Calculated properties

Sc4C2I5 [C2/m]
functional: r2SCAN+rVV10
enthalpy of formation: -1.1 eV atom⁻¹

La2Y2O [P4/mmm]
functional: r²SCAN
enthalpy of formation: -1.2 eV atom⁻¹